We ran PBE+U on RbCuFeF5 (Imma) and found that its a-axis lattice constant is 6.410 angstrom, its lattice constant b is 7.482 angstrom and its unit cell dimension c is 10.62 angstrom.